Computed values

| formula | space group | system | theory | remark | result | observed |
|---|---|---|---|---|---|---|
| In2AlAsBi2 | P3m1 | at 2 GPa | PBE | - | density of electronic states g(E) within roughly 0.2 eV on either side of the Fermi level 0.066 states/eV per atom | - |
| 1T-titanium diselenide | P-3m1 | at 3 gigapascals | LDA (VWN) | - | density of electronic states g(E) within roughly 0.2 eV on either side of the Fermi level 0.327 states/eV per atom; Fermi velocity averaged over the Fermi surface 4.612 10⁵ m/s | - |
| TiVSi2 | Pmmm | +2.4% shear strain between [100] and [010] | PBEsol | - | density of electronic states g(E) within roughly 0.2 eV on either side of the Fermi level 0.707 states/eV per atom; Fermi velocity averaged over the Fermi surface 3.790 10⁵ m/s | - |
| TiReS4 | - | two-dimensional structure | PW91 | - | density of electronic states g(E) within roughly 0.2 eV on either side of the Fermi level 0.294 states/eV per atom | - |
| Cd2AsCl | R-3m | at 4 GPa | WC | - | density of electronic states g(E) within roughly 0.2 eV on either side of the Fermi level 0.206 states/eV per atom; Fermi velocity averaged over the Fermi surface 6.076 10⁵ m/s | - |
| bct indium | - | - | WC | - | density of electronic states g(E) within roughly 0.2 eV on either side of the Fermi level 0.429 states/eV per atom; Fermi velocity averaged over the Fermi surface 15.33 10⁵ m/s | - |
| tetragonal MnFePd3Ni3 | P-4m2 | - | PBEsol | - | density of electronic states g(E) within roughly 0.2 eV on either side of the Fermi level 0.684 states/eV per atom; spin polarization near the Fermi level -39.59 %; maximum site-projected spin moment 3.676 μB | - |
| monoclinic Cu4O2SeS | P2 | -1.5% equibiaxial strain in (001) | PBEsol | - | density of electronic states g(E) within roughly 0.2 eV on either side of the Fermi level 0.426 states/eV per atom; ΔE vs. the undeformed cell 2.638 meV atom⁻¹ | - |
| Ba2CoNiSe4 | P4mm | - | r²SCAN | - | density of electronic states g(E) within roughly 0.2 eV on either side of the Fermi level 0.573 states/eV per atom; spin polarization near the Fermi level -12.95 %; maximum site-projected spin moment 1.740 μB | - |
| IrCu2 | I4/mmm | -1.5% biaxial strain in the (110) plane, other dimensions held | PBE | - | density of electronic states g(E) within roughly 0.2 eV on either side of the Fermi level 0.867 states/eV per atom; Fermi velocity averaged over the Fermi surface 3.834 10⁵ m/s | - |
| SnSi5 | P3m1 | on the lattice of GeSi5 | PBEsol | - | density of electronic states g(E) within roughly 0.2 eV on either side of the Fermi level 0.122 states/eV per atom; Voigt–Reuss–Hill shear modulus 41.78 GPa; Young's modulus (Voigt–Reuss–Hill average) 111.2 GPa; c11 164.7 GPa; c12 90.95 GPa; c13 69.31 GPa | - |
| AlB2-type hafnium diboride | - | - | PBE | - | density of electronic states g(E) within roughly 0.2 eV on either side of the Fermi level 0.102 states/eV per atom; ħω_p (directional average) 4.691 eV; ω_p (basal plane) 4.773 eV; ħω_p,c 4.524 eV; mean ρ_0 × λ over crystal directions 21.86 10⁻¹⁶ Ω m²; ab-plane ρ × λ 21.16 10⁻¹⁶ Ω m² | - |
| rhombohedral CSi3 | R3m | -1.2% equibiaxial strain in (0001) | PBE | - | density of electronic states g(E) within roughly 0.2 eV on either side of the Fermi level 0.205 states/eV per atom; Fermi velocity averaged over the Fermi surface 7.214 10⁵ m/s; mean in-plane stress σ_∥ (positive = tensile) -0.875 GPa | - |
| MoGaAs | I4mm | -1.6% biaxial strain in the (110) plane | LDA | - | density of electronic states g(E) within roughly 0.2 eV on either side of the Fermi level 0.212 states/eV per atom; Fermi velocity averaged over the Fermi surface 3.578 10⁵ m/s; ΔE vs. the undeformed cell 10.36 meV atom⁻¹; mean in-plane stress σ_∥ (positive = tensile) -7.527 GPa | - |
| tetragonal IrRhAl2 | P4/mmm | - | r²SCAN | - | density of electronic states g(E) within roughly 0.2 eV on either side of the Fermi level 0.281 states/eV per atom; Fermi velocity averaged over the Fermi surface 4.680 10⁵ m/s | - |
| monoclinic BiSbTe3 | Cm | at 3 gigapascals | r²SCAN | doubtful | density of electronic states g(E) within roughly 0.2 eV on either side of the Fermi level 0.082 states/eV per atom | - |
| rhombohedral RhCu2Al2 | R3m | in the unit cell of NiCu2Al2 | LAK | - | density of electronic states g(E) within roughly 0.2 eV on either side of the Fermi level 0.403 states/eV per atom | - |
| KPd2As2 | P4/mmm | - | LDA | - | density of electronic states g(E) within roughly 0.2 eV on either side of the Fermi level 0.643 states/eV per atom | - |
| Si3GeTa2 | F222 | - | PBE | - | density of electronic states g(E) within roughly 0.2 eV on either side of the Fermi level 0.616 states/eV per atom | - |
| AuO2F6 | P-1 | +4.5% biaxial strain in the (001) plane, other dimensions held | rev-vdW-DF2 | doubtful: the average over energy may be far from the value at the Fermi level itself, and can even change the other way | density of electronic states g(E) within roughly 0.2 eV on either side of the Fermi level 1.073 states/eV per atom | - |
| cubic Li2AuSb | F-43m | under uniaxial strain of +2.4% in the [111] direction, other dimensions fixed | PBEsol | - | density of electronic states g(E) within roughly 0.2 eV on either side of the Fermi level 0.086 states/eV per atom; ΔE vs. the undeformed cell 3.496 meV atom⁻¹; σ (uniaxial, tension positive) 2.829 GPa | - |
| rhombohedral CdSnSeTe | R3m | - | SCAN | - | density of electronic states g(E) within roughly 0.2 eV on either side of the Fermi level 0.135 states/eV per atom | - |
| LaRu2Cd2B | P4/mmm | +1.5% biaxial strain in the (001) plane | r²SCAN | - | density of electronic states g(E) within roughly 0.2 eV on either side of the Fermi level 0.572 states/eV per atom; ΔE vs. the undeformed cell 5.671 meV atom⁻¹; mean in-plane stress σ_∥ (positive = tensile) 3.347 GPa | - |
| InP | P4/mmm | - | r²SCAN | doubtful | density of electronic states g(E) within roughly 0.2 eV on either side of the Fermi level 0.476 states/eV per atom; Fermi velocity averaged over the Fermi surface 10.88 10⁵ m/s | - |
| hexagonal Cr4AlSnC2 | P-6m2 | -1.2% equibiaxial strain in (0001) | revTPSS | - | density of electronic states g(E) within roughly 0.2 eV on either side of the Fermi level 0.702 states/eV per atom; spin polarization near the Fermi level 0.92 %; maximum site-projected spin moment 0.785 μB | - |
| Sc6HgAlC2 | P4/mmm | -1.5% biaxial strain in the (001) plane | LDA (VWN) | - | density of electronic states g(E) within roughly 0.2 eV on either side of the Fermi level 0.698 states/eV per atom | - |
| γ-titanium aluminide | - | - | PBEsol | - | density of electronic states g(E) within roughly 0.2 eV on either side of the Fermi level 0.888 states/eV per atom; Fermi velocity averaged over the Fermi surface 3.737 10⁵ m/s; Voigt–Reuss–Hill shear modulus 73.08 GPa; Young's modulus (Voigt–Reuss–Hill average) 182.4 GPa; c11 210.9 GPa; c12 61.25 GPa | TiAl (L1_0, P4/mmm): Young's modulus = 173 GPa (298 K); TiAl (γ, P4/mmm): shear modulus = 70.1 GPa |
| cubic Mn3RhN | Pm-3m | at 3 gigapascals | PBE | - | density of electronic states g(E) within roughly 0.2 eV on either side of the Fermi level 1.359 states/eV per atom | - |
| Mo3Al5 | Pmmm | - | PBE | - | density of electronic states g(E) within roughly 0.2 eV on either side of the Fermi level 0.624 states/eV per atom | - |
| WNbCN | Pm | - | LDA | - | density of electronic states g(E) within roughly 0.2 eV on either side of the Fermi level 0.503 states/eV per atom | - |
| trigonal PdCuIn | P3m1 | - | RPBE | - | density of electronic states g(E) within roughly 0.2 eV on either side of the Fermi level 0.371 states/eV per atom; Fermi velocity averaged over the Fermi surface 8.570 10⁵ m/s | - |
| hexagonal SrInBi | P6_3/mmc | in the unit cell of SrAgBi | LAK | - | density of electronic states g(E) within roughly 0.2 eV on either side of the Fermi level 0.522 states/eV per atom | - |